Calculated properties

r²SCAN run on cubic AlAs, hydrogen-oxygen pair (H_i–O_As), charge +2, Cs symmetry, atom: the defect's O, with 1 H and 2 Al as neighbours finished: largest eigenvalue of the on-site force-constant matrix (all other atoms held fixed) = 46.4 eV/Å², second-largest eigenvalue of the single-atom Hessian (all other atoms frozen) = 12.9 eV/Å², smallest eigenvalue of the on-site force-constant matrix with all other atoms held fixed = 5.31 eV/Å²
r²SCAN run on ordered Hf0.5Zr0.5O2 (Pc, monoclinic), yttrium-nitrogen pair (Y_Zr–N_O), polar orthorhombic phase, Hf and Zr in alternate (001) planes, charge +2, at a 3-fold site of O, C1 symmetry, atom: the defect's N, with 2 O and 2 Hf as neighbours (remark: the structure may be metastable in r2SCAN) finished: largest eigenvalue of the on-site force-constant matrix (all other atoms held fixed) = 33.7 eV/Å², second-largest eigenvalue of the single-atom Hessian (all other atoms frozen) = 17.0 eV/Å², smallest eigenvalue of the on-site force-constant matrix with all other atoms held fixed = 15.3 eV/Å²
r²SCAN run on diamond-cubic Ge, oxygen-carbon pair (O_i–C_Ge), at the measured lattice, charge 0, Cs symmetry, atom: the defect's C, with 4 Ge as neighbours finished: largest eigenvalue of the on-site force-constant matrix (all other atoms held fixed) = 15.7 eV/Å², second-largest eigenvalue of the single-atom Hessian (all other atoms frozen) = 11.8 eV/Å², smallest eigenvalue of the on-site force-constant matrix with all other atoms held fixed = 9.93 eV/Å²
r²SCAN run on cubic Sc2O3 (Ia-3, cubic), fluorine-aluminum pair (F_O–Al_Sc), charge -1, C1 symmetry, atom: the defect's Al, with 5 O and 1 F as neighbours finished: largest eigenvalue of the on-site force-constant matrix (all other atoms held fixed) = 19.5 eV/Å², second-largest eigenvalue of the single-atom Hessian (all other atoms frozen) = 15.1 eV/Å², smallest eigenvalue of the on-site force-constant matrix with all other atoms held fixed = 11.9 eV/Å²
r²SCAN run on 2H-WSe2, tantalum-phosphorus pair (Ta_W–P_Se), 2H polytype, at the measured lattice, charge 0, Cs symmetry, atom: the defect's P, with 2 W and 1 Ta as neighbours finished: largest eigenvalue of the on-site force-constant matrix (all other atoms held fixed) = 14.6 eV/Å², second-largest eigenvalue of the single-atom Hessian (all other atoms frozen) = 13.6 eV/Å², smallest eigenvalue of the on-site force-constant matrix with all other atoms held fixed = 12.3 eV/Å²